{"compound": "TiBr2", "space_group": "R3m", "system": "on the lattice of TiCl2", "method": "HSE06+D3", "remark": "without LO-TO splitting", "maximum zone-center phonon frequency (no LO-TO splitting) [1/cm]": 375}
{"compound": "Zn2HgGe3As6", "space_group": "C2", "method": "SevenNet-0 (machine-learned potential)", "remark": "without LO-TO splitting", "maximum zone-center phonon frequency (no LO-TO splitting) [1/cm]": 239}
{"compound": "InGa5As6", "space_group": "P31m", "system": "ε_[11-20] = +3%, uniaxial", "method": "DFT (PBEsol)", "remark": "without LO-TO splitting", "maximum zone-center phonon frequency (no LO-TO splitting) [1/cm]": 260}
{"compound": "RaPbSeO6", "space_group": "P312", "system": "constrained to the RaPbTeO6 lattice", "method": "DFT (PBEsol)", "remark": "without LO-TO splitting", "maximum zone-center phonon frequency (no LO-TO splitting) [1/cm]": 612}
{"compound": "Mo2RuIr5Al4", "space_group": "I4/mmm", "system": "-1.6% uniaxial strain along [100]", "method": "DFT (PBEsol)", "remark": "without LO-TO splitting", "maximum zone-center phonon frequency (no LO-TO splitting) [1/cm]": 396}
{"compound": "orthorhombic LaScO3", "space_group": "Pnma", "system": "[010] axis strained by +2.4%, remaining dimensions unchanged", "method": "r2SCAN meta-GGA", "remark": "without LO-TO splitting", "maximum zone-center phonon frequency (no LO-TO splitting) [1/cm]": 650}
{"compound": "Hg6S3Se2Te", "space_group": "R3m", "method": "r2SCAN meta-GGA", "remark": "without LO-TO splitting", "maximum zone-center phonon frequency (no LO-TO splitting) [1/cm]": 269}
{"compound": "K2TiRuC6", "space_group": "Fm-3m", "method": "SevenNet-0 (machine-learned potential)", "remark": "without LO-TO splitting", "maximum zone-center phonon frequency (no LO-TO splitting) [1/cm]": 902}
{"compound": "TaMnIrAl", "space_group": "F-43m", "method": "MACE-MPA-0 (machine-learned potential)", "remark": "without LO-TO splitting", "maximum zone-center phonon frequency (no LO-TO splitting) [1/cm]": 294}
{"compound": "ordered Hf0.5Zr0.5Li", "space_group": "P4mm", "method": "HSE06 hybrid DFT", "remark": "without LO-TO splitting", "maximum zone-center phonon frequency (no LO-TO splitting) [1/cm]": 339}
{"compound": "CdNiC2O6", "space_group": "R-3", "system": "+2% biaxial strain in the (0001) plane", "method": "r2SCAN meta-GGA", "remark": "without LO-TO splitting", "maximum zone-center phonon frequency (no LO-TO splitting) [1/cm]": 1403}
{"compound": "SrGe4Se2S3", "space_group": "Immm", "method": "r2SCAN meta-GGA", "remark": "without LO-TO splitting", "maximum zone-center phonon frequency (no LO-TO splitting) [1/cm]": 303}
{"compound": "CrB-type NbB", "space_group": "Cmcm", "system": "+4.5% equibiaxial strain in (010), other strain components zero", "method": "PET-OMat-S (machine-learned potential)", "remark": "without LO-TO splitting", "maximum zone-center phonon frequency (no LO-TO splitting) [1/cm]": 506}
{"compound": "AlVO4", "space_group": "F-43m", "system": "+1% biaxial strain parallel to (001)", "method": "r2SCAN meta-GGA", "remark": "without LO-TO splitting", "maximum zone-center phonon frequency (no LO-TO splitting) [1/cm]": 1048}
{"compound": "Zr3MoCu2", "space_group": "P4/mmm", "method": "DFT (PBEsol)", "remark": "without LO-TO splitting", "maximum zone-center phonon frequency (no LO-TO splitting) [1/cm]": 213}
{"compound": "In2Ga2AsSb3", "space_group": "P-4m2", "method": "HSE06 hybrid DFT", "remark": "without LO-TO splitting", "maximum zone-center phonon frequency (no LO-TO splitting) [1/cm]": 223}
{"compound": "In2BAs2Sb", "space_group": "Imm2", "method": "r2SCAN meta-GGA", "remark": "without LO-TO splitting", "maximum zone-center phonon frequency (no LO-TO splitting) [1/cm]": 581}
{"compound": "CaAg2Te2", "space_group": "P-3m1", "method": "DFT (PBEsol)", "remark": "without LO-TO splitting", "maximum zone-center phonon frequency (no LO-TO splitting) [1/cm]": 175}
{"compound": "Al4N3P", "space_group": "P-43m", "method": "r2SCAN meta-GGA", "remark": "without LO-TO splitting", "maximum zone-center phonon frequency (no LO-TO splitting) [1/cm]": 604}
{"compound": "orpiment (As2S3)", "method": "PET-OMat-S+D3(BJ) (machine-learned potential)", "remark": "without LO-TO splitting", "maximum zone-center phonon frequency (no LO-TO splitting) [1/cm]": 383}
{"compound": "PdNiIn", "space_group": "P4/nmm", "method": "SevenNet-l3i5 (machine-learned potential)", "remark": "without LO-TO splitting", "maximum zone-center phonon frequency (no LO-TO splitting) [1/cm]": 195}
{"compound": "Cu3Au-type Mn3Ge", "system": "[001] axis strained by +2.4%, remaining dimensions unchanged", "method": "r2SCAN meta-GGA", "remark": "without LO-TO splitting", "maximum zone-center phonon frequency (no LO-TO splitting) [1/cm]": 256}
{"compound": "phi-AgIn2", "method": "PET-OMAD-S (machine-learned potential)", "remark": "without LO-TO splitting", "maximum zone-center phonon frequency (no LO-TO splitting) [1/cm]": 179}
{"compound": "Hg2Cd4SeTe5", "space_group": "P3m1", "system": "constrained to the Hg2Zn4SeTe5 lattice", "method": "SOGGA", "remark": "without LO-TO splitting", "maximum zone-center phonon frequency (no LO-TO splitting) [1/cm]": 224}
{"compound": "Ti2V2C3", "space_group": "I4/mmm", "method": "PET-OMat-S (machine-learned potential)", "remark": "without LO-TO splitting", "maximum zone-center phonon frequency (no LO-TO splitting) [1/cm]": 705}
{"compound": "Sr3Sn2O7", "space_group": "Cmmm", "method": "rigid-ion Morse (force field)", "remark": "without LO-TO splitting", "maximum zone-center phonon frequency (no LO-TO splitting) [1/cm]": 813}
{"compound": "AlNb4", "space_group": "C2/m", "method": "HSEsol", "remark": "without LO-TO splitting", "maximum zone-center phonon frequency (no LO-TO splitting) [1/cm]": 288}
{"compound": "WRu3Si4", "space_group": "R3", "system": "strained +1.5% in shear between [11-20] and [1-100]", "method": "DFT (PBEsol)", "remark": "without LO-TO splitting", "maximum zone-center phonon frequency (no LO-TO splitting) [1/cm]": 440}
{"compound": "MoIr5", "space_group": "Cmmm", "system": "on the lattice of CrIr5", "method": "r2SCAN meta-GGA", "remark": "without LO-TO splitting", "maximum zone-center phonon frequency (no LO-TO splitting) [1/cm]": 242}
{"compound": "Mg2Pb2SnS5", "space_group": "R3m", "system": "P = 4 GPa", "method": "PET-MAD-S 1.6 (machine-learned potential)", "remark": "without LO-TO splitting", "maximum zone-center phonon frequency (no LO-TO splitting) [1/cm]": 340}
{"compound": "TaZrVN3", "space_group": "P-6", "method": "DFT (PBEsol)", "remark": "without LO-TO splitting", "maximum zone-center phonon frequency (no LO-TO splitting) [1/cm]": 723}
{"compound": "ZrCoPtZn", "space_group": "F-43m", "method": "DFT (PBEsol)", "remark": "without LO-TO splitting", "maximum zone-center phonon frequency (no LO-TO splitting) [1/cm]": 212}